Relaxed structures from a DFT study of Al on Sn's site next to In on Sn's site in SnO2 (P42/mnm)

They can include metastable forms, forms that only their symmetry keeps from distorting, and reference structures, such as a clean host or a free molecule. Many lattices were held, and may come from another functional. Learned potentials proposed many of the starting structures, and made any amorphous part.

A supercell with the defect (1 Al, 1 In, 80 O and 38 Sn atoms, charge -1, net moment 1 μB), relaxed in HSE06:
120
Lattice="9.5191 -4.7596 -6.4013 -4.7596 -9.5191 6.4013 -9.5191 4.7596 -6.4013" pbc="T T T"
O 0.919 -0.945 -11.19
O -1.471 -1.43 -9.609
O -3.294 1.451 -9.604
O -0.885 -3.872 -8.125
O -3.851 -5.674 -8.002
O 3.873 -3.9 -8.018
Sn -2.33 -2.421 -8.017
In 2.419 -2.356 -7.967
O -3.82 -0.945 -7.996
O 0.88 -0.896 -8.021
O -5.669 0.908 -8.007
Sn 0.018 -4.744 -6.477
O -3.295 -8.056 -6.409
O -1.456 -6.2 -6.413
O 3.288 -6.211 -6.405
Sn 4.769 -4.776 -6.404
Sn -4.768 -4.745 -6.4
O -3.287 -3.314 -6.412
O 6.225 -3.305 -6.399
O -1.441 -1.476 -6.407
O -6.236 -1.449 -6.394
Sn -4.753 -0.018 -6.405
O -8.045 1.46 -6.4
O -3.315 1.462 -6.397
O 1.448 -3.325 -6.343
O -5.67 -8.588 -4.808
O -0.925 -8.584 -4.813
O 3.82 -8.591 -4.804
Sn 7.18 -7.182 -4.789
Sn -7.138 -7.134 -4.801
Sn -2.379 -7.118 -4.809
Sn 2.364 -7.129 -4.804
O -3.847 -5.67 -4.8
O 0.901 -5.695 -4.816
O 5.701 -5.709 -4.813
O -0.928 -3.861 -4.815
O 3.857 -3.859 -4.79
O -5.695 -3.817 -4.809
Sn -2.359 -2.396 -4.807
Sn 2.386 -2.395 -4.801
Sn -7.184 -2.348 -4.788
O -3.817 -0.928 -4.807
O 0.924 -0.918 -4.794
O -5.697 0.898 -4.791
Sn -7.095 2.408 -4.849
O -8.646 -0.911 -4.692
O -1.452 -10.984 -3.277
O -8.181 1.329 -3.298
Sn -4.769 -9.498 -3.193
Sn -0.016 -9.524 -3.208
Sn 4.75 -9.508 -3.201
O 1.442 -8.059 -3.2
O -3.304 -8.045 -3.21
O 6.19 -8.048 -3.199
O -6.217 -6.212 -3.201
O -1.46 -6.216 -3.195
O 3.297 -6.221 -3.198
Sn -9.52 -4.756 -3.202
Sn 0.001 -4.766 -3.202
Sn 4.787 -4.791 -3.205
Sn -4.779 -4.733 -3.2
O -8.044 -3.327 -3.195
O -3.292 -3.306 -3.201
O 1.459 -3.313 -3.196
O -6.187 -1.475 -3.211
O -1.44 -1.468 -3.203
O -10.967 -1.424 -3.2
Al -9.637 -0.118 -3.206
Sn -4.73 -0.025 -3.194
O -3.292 1.455 -3.208
O -8.635 -0.889 -1.725
Sn 2.375 -11.898 -1.6
O 0.91 -10.444 -1.604
O -5.693 -8.569 -1.59
O -0.939 -8.607 -1.604
O 3.819 -8.592 -1.598
Sn -7.147 -7.133 -1.6
Sn -2.388 -7.134 -1.596
Sn 2.363 -7.132 -1.597
O -8.598 -5.679 -1.601
O -3.849 -5.673 -1.604
O 0.917 -5.674 -1.574
O -10.441 -3.827 -1.607
O -5.693 -3.812 -1.596
O -0.902 -3.846 -1.575
Sn -11.885 -2.35 -1.615
Sn -2.352 -2.397 -1.595
Sn 2.386 -2.395 -1.616
Sn -7.175 -2.328 -1.618
O -3.794 -0.946 -1.592
O 0.932 -0.924 -1.602
O 3.3 -10.972 -0.004
Sn -4.749 -9.522 -0.006
Sn -0.007 -9.516 0.012
O -3.299 -8.049 0.012
O 1.439 -8.049 0.004
O -10.958 -6.206 -0.037
O -6.226 -6.205 0
O -1.458 -6.209 0.001
Sn -14.267 -4.763 -0.001
Sn -9.511 -4.737 -0.009
Sn -4.769 -4.744 -0.005
O -8.074 -3.278 -0.014
O -3.279 -3.322 0.007
O -1.423 -1.483 0.012
O -1.419 -10.948 0.096
Sn 0.007 -4.758 0.078
O 0.947 -10.425 1.61
O -5.685 -8.597 1.595
O -0.907 -8.567 1.616
Sn -7.137 -7.135 1.596
Sn -2.365 -7.11 1.615
O -8.589 -5.667 1.589
O -3.852 -5.674 1.6
O -0.903 -3.886 1.709
O -1.452 -10.982 3.205
Sn -4.752 -9.515 3.197
O -3.304 -8.048 3.202
O -6.222 -6.213 3.202
O -5.683 -8.602 4.802
